Computed values

Compound  Case  Functional  Result
atomic phosphorus (one atom) on a freestanding monolayer h-BN nanosheet with a single N-site vacancy  the relaxed defect's two sides differ, and one is called the upper, where it lands from below  HSE06-D3(BJ) on r²SCAN+rVV10 geometries  calculated gap between the highest occupied and lowest unoccupied states at Γ for a sheet supercell of 71 atoms 5.34 eV
system of one Ne atom and a single unsupported 1H-MoSe2 sheet without defects  in the van der Waals well  r²SCAN+rVV10  calculated gap between the highest occupied and lowest unoccupied states at Γ for a sheet supercell of 81 atoms 1.56 eV
single NH3 molecule on freestanding monolayer h-BN with a pore formed by removing one N atom and its three neighbors and replacing the 6 edge atoms with O  in the van der Waals well  HSE06-D3(BJ) on r²SCAN+rVV10 geometries  calculated gap between the highest occupied and lowest unoccupied states at Γ for a sheet supercell of 68 atoms 5.53 eV
one He atom on free-standing monolayer 1H-MoS2 with one Mo vacancy  in the van der Waals well  HSE06-D3(BJ) on r²SCAN+rVV10 geometries  calculated gap between the highest occupied and lowest unoccupied states at Γ for a sheet supercell of 80 atoms 0.90 eV